Simulation summary

compound  system  theory  remark  H dissociation energy to an interstitial site 5.7 Å into a-Si3N4, EF at the Al0.25Ga0.75N VBM (positive if bound) [eV]
N dangling bond (backed by two Si) with added H near the interface of Si3N4 on the polar faces of Al0.25Ga0.75N  amorphous Si3N4 on Al0.25Ga0.75N(0001) (metal polarity), interface 1, 5.4 Å into the Si3N4  HSE06  one site in one model; a lower structure may be missing; a form with H as a separate proton is probably lower; not checked against measurements  -1.37